## Os<sub>4</sub>NdP<sub>12</sub> skutterudite
r²SCAN results
remark: metallic, and in good metals electrons carry most of the heat
bulk over shear modulus: 1.56
longitudinal sound speed: 6.60 km/s
transverse sound speed: 3.88 km/s
mean sound speed: 4.30 km/s
Debye temperature: 512 K
minimum lattice thermal conductivity: 1.3 W/(m K)

## Ni-Zn compound Ni<sub>3</sub>Zn<sub>4</sub> (space group P6<sub>3</sub>/m)
r²SCAN results
remark: metallic, and in good metals electrons carry most of the heat
bulk over shear modulus: 2.56
longitudinal sound speed: 5.15 km/s
transverse sound speed: 2.61 km/s
mean sound speed: 2.92 km/s
Debye temperature: 381 K
minimum lattice thermal conductivity: 1.1 W/(m K)

## C<sub>13</sub>H<sub>17</sub>ClN<sub>2</sub>O (space group P-1)
r2SCAN+rVV10 results
bulk over shear modulus: 1.98
longitudinal sound speed: 4.02 km/s
transverse sound speed: 2.21 km/s
mean sound speed: 2.46 km/s
Debye temperature: 354 K
minimum lattice thermal conductivity: 1.1 W/(m K)

## Ni<sub>6</sub>Ga<sub>8</sub>Si (nickel gallium silicide) (space group R-3)
r²SCAN results
remark: metallic, and in good metals electrons carry most of the heat
bulk over shear modulus: 1.84
longitudinal sound speed: 5.75 km/s
transverse sound speed: 3.22 km/s
mean sound speed: 3.59 km/s
Debye temperature: 450 K
minimum lattice thermal conductivity: 1.2 W/(m K)

## La-Ni-Sn compound La<sub>2</sub>NiSn<sub>4</sub> (space group Amm2)
r²SCAN results
remark: metallic, and in good metals electrons carry most of the heat
bulk over shear modulus: 1.74
longitudinal sound speed: 3.98 km/s
transverse sound speed: 2.27 km/s
mean sound speed: 2.52 km/s
Debye temperature: 252 K
minimum lattice thermal conductivity: 0.53 W/(m K)

## TlBr<sub>2</sub> (thallium bromide) (space group Pnna)
r2SCAN+rVV10 results
bulk over shear modulus: 2.87
longitudinal sound speed: 2.03 km/s
transverse sound speed: 0.99 km/s
mean sound speed: 1.11 km/s
Debye temperature: 101 K
minimum lattice thermal conductivity: 0.21 W/(m K)

## Sc-Cu compound ScCu<sub>12</sub> (space group I4/mmm)
r²SCAN results
remark: metallic, and in good metals electrons carry most of the heat
bulk over shear modulus: 2.88
longitudinal sound speed: 5.08 km/s
transverse sound speed: 2.48 km/s
mean sound speed: 2.78 km/s
Debye temperature: 357 K
minimum lattice thermal conductivity: 1.0 W/(m K)

## Zr4MnRh3 (space group P4/mmm)
r²SCAN results
remark: metallic, and in good metals electrons carry most of the heat
bulk over shear modulus: 3.37
longitudinal sound speed: 4.81 km/s
transverse sound speed: 2.22 km/s
mean sound speed: 2.50 km/s
Debye temperature: 285 K
minimum lattice thermal conductivity: 0.75 W/(m K)

## CuGaSiSe4 (space group I-4)
r²SCAN results
bulk over shear modulus: 1.67
longitudinal sound speed: 4.09 km/s
transverse sound speed: 2.36 km/s
mean sound speed: 2.62 km/s
Debye temperature: 273 K
minimum lattice thermal conductivity: 0.60 W/(m K)

## ilmenite-type LiAsO<sub>3</sub>
r²SCAN results
bulk over shear modulus: 1.97
longitudinal sound speed: 6.22 km/s
transverse sound speed: 3.42 km/s
mean sound speed: 3.82 km/s
Debye temperature: 537 K
minimum lattice thermal conductivity: 1.6 W/(m K)

## C<sub>18</sub>H<sub>20</sub>Li<sub>2</sub>O<sub>12</sub> (space group P-1)
r2SCAN+rVV10 results
bulk over shear modulus: 2.23
longitudinal sound speed: 4.17 km/s
transverse sound speed: 2.21 km/s
mean sound speed: 2.47 km/s
Debye temperature: 355 K
minimum lattice thermal conductivity: 1.1 W/(m K)

## TaAs (space group P-6m2)
r²SCAN results
remark: metallic, and in good metals electrons carry most of the heat
bulk over shear modulus: 1.63
longitudinal sound speed: 5.24 km/s
transverse sound speed: 3.05 km/s
mean sound speed: 3.38 km/s
Debye temperature: 389 K
minimum lattice thermal conductivity: 0.94 W/(m K)